Computed values

CsRbPtC2 (space group P3m1), neutral Cs vacancy, 30-atom cell, from the pure elements by DFT (LDA) (remark: doubtful: it includes the strain energy of another functional's geometry) → energy of formation 2.25 eV
Ag3 Au3 In2 (space group Pmmm, orthorhombic) by DFT-PBEsol → D(E) averaged from about 0.4 eV below to about 0.4 eV above E$_{F}$ 0.287 states/eV per atom
Sr2Pd3AuGa4 (space group P-4m2), neutral Ga vacancy (site 3 of 3), 30-atom cell, from the pure elements by DFT-PBEsol → energy of formation 1.46 eV
F7 Fr1 Tl2 (space group Cmmm, orthorhombic), neutral H$_{\mathrm{i}}$, 30-atom cell, from the pure elements by r2SCAN+D4 → energy of formation 2.21 eV
Ga9 Y1 Zr2 (space group P4/mmm, tetragonal), Nb$_{\mathrm{Zr}}$, 1 in 4 by GAM → D(E) averaged from about 0.4 eV below to about 0.4 eV above E$_{F}$ 0.423 states/eV per atom
Sb1 Zr1(010) surface (space group Cmcm, orthorhombic), 15.6 Å film by r2SCAN+SOC (remark: doubtful: it includes the strain energy of another functional's geometry) → specific surface energy 0.92 J m⁻²
Cd3 S5 Zn2(100) surface (space group C2, monoclinic), 4.5 Å film by HISS → theoretical smallest valence-to-conduction band gap at the same k-point 3.704 eV
Co3 Ge4 Ni1 Ti2 (space group C222, orthorhombic) by PET-OMat-S (machine-learned potential) → elastic-constant Debye temperature T$_{D}$ 352.6 K
Br6 Mg2 Ni1 (space group C2/m, monoclinic), Te$_{\mathrm{Br}}$ (next to 2 Mg and 1 Ni), 1 in 18 by DFT (LDA) → theoretical maximum bandgap in the neighbourhood of the Fermi energy 2.012 eV, theoretical energy separation between the highest filled and lowest empty states 0.101 eV
Mn3 P1(001) surface (space group Cmcm, orthorhombic), 8.6 Å film by PBEsol+DMFT (remark: not the ground state) → maximum PM-phase persistent d-shell moment 3.873 Bohr magnetons, largest instantaneous d-shell moment m$_{inst}$ 3.958 Bohr magnetons
Cu2ZnGa2S5 (space group Cm) by DFT-r2SCAN → optical transition energy (median) 5.905 eV
Al1 Sc5 Zn4 (space group P4/mmm, tetragonal) by DFT-HSE06 → D(E) averaged from about 0.2 eV below to about 0.2 eV above E$_{F}$ 0.509 states/eV per atom